Computed values

Within r²SCAN+rVV10, tetragonal HfO2 (001)/WC (10-10) (remark: this method missed its lab check) is found to have a static permittivity of the film along the normal of 16.4.
the InGaAs2 (112) [zincblende (110)]/AlInP2 (100) [zincblende (110)] heterojunction, coincidence cell 3 was studied in r²SCAN+rVV10 with dielectric-dependent hybrid r²SCAN band edges (remark: not checked against measurements), where its valence offset (film less substrate) equals 0.81 eV and its conduction offset (film less substrate) equals -0.97 eV.
Within r²SCAN+rVV10 with HSE06 band edges, Fm-3m YSe(100) on P-4m2 AlInAs2(001) [zincblende (100)] (remark: this method failed a lab check: a barrier's change between two metals on one substrate) is found to have an electron barrier of 0.20 eV and a hole barrier of 1.20 eV.
Hf (0001) in contact with Ti2N (101) (anti-rutile type) was studied in r²SCAN+rVV10, where its work of separation equals 3.95 J/m², its work of adhesion (at most twice the metal's surface energy) equals 3.95 J/m² and its spacing equals 1.65 Å.
Within r²SCAN+rVV10, BaO2 (001)/La2TiO5 (001) is found to have a work of separation of 1.10 J/m², a shortest distance across of 2.21 Å and an interface dipole of 0.12 eV.
Within r²SCAN+rVV10 with HSE06 band edges, the SrTiO3 (100)/YN (100) heterojunction is found to have a valence offset (film less substrate) of -1.66 eV and a conduction offset (film less substrate) of 0.61 eV.
Cmcm CaAg(111) on F-43m InAs(110) was studied in r²SCAN+rVV10 with HSE06 band edges (remark: this method failed a lab check: a barrier's change between two metals on one substrate), where its electron barrier equals -0.49 eV and its hole barrier equals 0.78 eV.
PdCoO2 (01-12)/AgCu2PS4 (110) was studied in r²SCAN+rVV10 (remark: this method failed a lab check: work of separation), where its work of separation equals 0.61 J/m².
Within r²SCAN with HSE06 band edges, amorphous HfO2 with a crystalline Zr3TiN4 overlayer, interfacial oxygen 4.5 nm⁻² (remark: a learned potential made the glass; doubtful) is found to have a hole barrier of 3.516 eV.
R-3c Al2O3(0001) on R-3m Sb2Te3(0001) was studied in r²SCAN+rVV10, where its work of separation equals 0.37 J/m², its shortest distance across equals 2.95 Å and its interface dipole equals 0.79 eV.
Ni3P (110)/CoSn2 (101) was studied in r²SCAN+rVV10, where its work of separation equals 2.00 J/m², its shortest distance across equals 2.25 Å and its contact potential equals 0.46 eV.
Within HSE06 + spin-orbit coupling, In0.625Al0.375P/Al0.1875Ga0.8125As0.875P0.125 on GaAs(001) is found to have an electron barrier from the first layer into the second of -0.078 eV, a hole barrier from the first layer into the second of -0.472 eV, a computed first layer's gap of 2.185 eV and a computed second layer's gap of 1.635 eV.
the HfS3 (001)/K2SnCl6 (110) heterojunction was studied in r²SCAN+rVV10 with HSE06 band edges, where its valence offset (film less substrate) equals 1.81 eV and its conduction offset (film less substrate) equals 0.06 eV.
Within r²SCAN+rVV10 with HSE06 band edges, the Si3Ge (112) [diamond structure (110)]/GaAs (110) heterojunction (remark: not checked against measurements) is found to have a valence offset (film less substrate) of -0.01 eV and a conduction offset (film less substrate) of -0.50 eV.
SiO2(amorphous)/HfO2(largely crystalline) with a layer of YO_x was studied in r²SCAN with HSE06's opening (remark: a learned potential made the glass), where its computed slab gap equals 5.071 eV.
Cd (0001) in contact with NbB (010) (CrB type) was studied in r²SCAN+rVV10, where its work of separation equals 2.86 J/m², its work of adhesion (at most twice the metal's surface energy) equals 0.92 J/m², its contact angle equals 0 degrees and its spacing equals 2.54 Å.
Within a dielectric-dependent hybrid + spin-orbit coupling, the AgNbO3/K0.5Ag0.5Nb0.5Sb0.5O3 interface, (001) orientation, at the in-plane lattice constant of SrTiO3 (remark: this method failed a lab check: barrier for electrons) is found to have an electron barrier from the first layer into the second of 1.072 eV.
Within r2SCAN meta-GGA, the β-Ga2O3 (100)–VP4 interface is found to have an interface energy of 1.51 J/m².
Within r²SCAN+rVV10, P63/mcm Ti5Si3(0001) on R-3m YOF(0001) (remark: this method failed a lab check: work of separation) is found to have a work of separation of 0.77 J/m².
I-42d CuAlS2(103) on I-42d CuBSe2(103) was studied in HSE06 hybrid DFT (remark: not checked against measurements), where its valence offset (film less substrate) equals -0.86 eV and its conduction offset (film less substrate) equals -0.07 eV.
the SiO2 (100) [I-42d]/GaSb (110) heterojunction was studied in r²SCAN+rVV10 with HSE06 band edges, where its valence offset (film less substrate) equals -4.46 eV and its conduction offset (film less substrate) equals 2.76 eV.
Within r²SCAN+rVV10, trigonal La2O3 (0001)/CaMg2As2 (0001) is found to have a work of separation of 0.92 J/m², a shortest distance across of 2.03 Å and an interface dipole of 0.05 eV.
Within dielectric-dependent PBE0, amorphous Y0.6Hf0.4O1.7 on Ge (remark: a learned potential made the glass; this method failed its lab check) is found to have a computed insulator gap of 5.996 eV.
Within r²SCAN+rVV10, V3B4 (001)/Cr3C2 (001) is found to have a work of separation of 4.92 J/m², a shortest distance across of 2.17 Å and a contact potential of -0.90 eV.